First-principles data

## freestanding HfO2 membrane with (100) faces and 6 cation layers, derived from the polar oIII polymorph (Pca2_1), polar axis c, 1×2 cell, bare, doped with 2 Nd for Hf and 1 O vacancy per 51 Å² cell, dopants in the outermost cation layer
r2SCAN+rVV10 results
remark: not checked against measurements; the doped film is only metastable; includes a lasting rearrangement of the host
mean change on doping in the bond vectors of cation layer 1, counted from the face near the dopants: 0.86 Å
mean change on doping in the bond vectors of cation layer 2, counted from the face near the dopants: 0.24 Å
mean change on doping in the bond vectors of cation layer 3, counted from the face near the dopants: 0.08 Å
mean change on doping in the bond vectors of cation layer 4, counted from the face near the dopants: 0.03 Å
mean change on doping in the bond vectors of cation layer 5, counted from the face near the dopants: 0.01 Å
mean change on doping in the bond vectors of cation layer 6, counted from the face near the dopants: 0.01 Å

## a free-standing (001) film of 6 cation layers cut from polar orthorhombic (Pca21) ZrO2, polar axis c, 1×2 cell, with 2 × (OH⁻ added on the positive face and H⁺ added on the negative face), doped with 1 La for Zr and 1 interstitial H per 53 Å² cell, dopants in the outermost cation layer at the polarization's positive face
r2SCAN+rVV10 results
remark: not checked against measurements
mean doping-induced bond-vector change in cation layer 1 from the positive polar face: 0.32 Å
mean doping-induced bond-vector change in cation layer 2 from the positive polar face: 0.16 Å
mean doping-induced bond-vector change in cation layer 3 from the positive polar face: 0.05 Å
mean doping-induced bond-vector change in cation layer 4 from the positive polar face: 0.02 Å
mean doping-induced bond-vector change in cation layer 5 from the positive polar face: 0.01 Å
mean doping-induced bond-vector change in cation layer 6 from the positive polar face: 0.00 Å